Calculated properties

compound	symmetry	case	method	result
MAX-phase Ti₂GaN	-	(101̄0) surface	RPBE	RPBE adsorption energy of CO -1.01 eV
intermetallic LiIrAl₂	Fm3̄m	(1 1 0) surface, slab: large	RPBE	RPBE adsorption energy of CO -1.37 eV
intermetallic Pd₂AgAu	R3m	(0001) surface	RPBE	RPBE adsorption energy of CO -0.08 eV; RPBE adsorption energy of COOH 0.20 eV; RPBE adsorption energy difference (CO minus COOH) -0.28 eV
CaPd2P2	I4/mmm	(112) surface	RPBE	RPBE adsorption energy of CO -0.757 eV